Ag4Zn2Zr3 (space group Cccm) | r2SCAN meta-GGA | interband ε2 at 3 eV 9.3 | interband ε2 at 5 eV 8.2
LiNiAlF6 (space group P42nm) | r2SCAN+U shifted to the HSE06 gap | refractive index in the long-wavelength limit 1.45 | electronic part of the relative permittivity (εel) 2.09 | index of refraction at 589 nm 1.45 | long-wavelength Δn 0.020 | birefringence at 589 nm 0.021 | νd 100
Eu2ZnP2 (space group Cmc21) | r2SCAN meta-GGA | rigidity modulus 31.3 GPa | Young's modulus of elasticity 78.9 GPa | Poisson's ratio (μ) 0.26 | crystallographic density Dx 6.10 g/cm3 | bulk modulus 54.2 GPa | universal anisotropy factor AU 0.97
K3NaSi4 (space group P21/c) | r2SCAN meta-GGA | EFG tensor eigenvalue Vzz for Na 1.45 ×10²¹ V/m² | electric field gradient asymmetry η at the sodium nucleus 0.72 | modulus of the sodium nuclear quadrupole coupling e²Qq/h 3.65 MHz | highest nuclear quadrupole resonance frequency of sodium 1.97 MHz